Calculated properties

We ran one-shot HSE06 on r2SCAN+rVV10 orbitals and geometries on a free-standing (100) film of 12 cation layers cut from polar orthorhombic (Pca21) Hf0.5Zr0.5O2 (polar axis c, Hf and Zr in alternate planes, bare) (remark: this method missed its lab check; the k-mesh can miss a band edge) and found that its ionisation energy (from the bulk band edge, polarization's positive face) is 8.42 eV and its ionisation energy (from the bulk band edge, polarization's negative face) is 8.88 eV.
We ran one-shot HSE06 on r2SCAN+rVV10 orbitals and geometries on a substrate-free ZrO2 film 6 cation layers thick, cut parallel to the (100) plane of the monoclinic P21/c crystal (F substituted for O at 2 F per O, 1 O replaced per 28 Å² on each face) (remark: not checked against measurements; the k-mesh can miss a band edge) and found that its ionisation energy (mean of both faces) is 9.73 eV, its electron affinity (mean of both faces) is 4.25 eV and its calculated band gap (counting any surface states) is 5.48 eV.